At the VASP (PBE, initial state) level, the +1.5%-strained H3C–Si–Si(O)–H dimer configuration shows a core-level shift (CLS) of O 1s of -0.40 eV and a shift in 2p binding energy of the Si atom on the left of -0.15 eV.

According to r2SCAN, Ac2LaO3Br3 [C2/m, no. 12] has a magnetization M of 0.00 μB/atom.

At the PBE level, a surface terminated by H2N–Si–CH2–Si(CH2)–H dimers shows a strain and steric energy penalty of 1.86 eV per dimer.

At the RPBE level, the (101) surface of MgPtSi [Pnma] shows a RPBE-calculated hydrogen adsorption energy ΔE_H* of -0.03 eV, a RPBE adsorption energy of CO of -0.77 eV and a RPBE adsorption energy difference ΔE_H − ΔE_CO of 0.75 eV.

At the HSE06, with the vacuum from r2SCAN+rVV10 level, the (10-11) surface of HgAsO3 [P-31m] shows an ionization energy (HSE06) of 7.68 eV and an E_vac − E_CBM (HSE06, most stable face) of 5.09 eV.

At the r2SCAN level, ZnNi2Mg3Ac3 (11-20) [P-62m, no. 189] (different surface termination, without spin polarization) shows an E_surf of 0.88 J m⁻².

According to r2SCAN+rVV10, Ir3SrB [Pm-3m, no. 221] has an average volume per atom of 15.3 Å^3/atom.

At the PBE level, Au4Ca5 [P2_1/c, no. 14] shows a formation enthalpy of -0.77 eV per atom.